First-principles data

- orthorhombic Sn2Fe3 (Pnma): DFT-r2SCAN (ρλ)_max (worst transport axis) 21.5 ×10⁻¹⁶ Ω m², degree of spin polarization of the current 76 %